Calculations on SnGeInSb3Te8 in Pm with r²SCAN yield a cell volume per atom of 32 Å³/atom.